crystal	symmetry	theory	magnetic moment [μ_B/atom]
RbNi2Al9	P6/mmm, no. 191	r2SCAN	0.0
CaHf2Ir3	P-3m1, no. 164	r2SCAN	0.0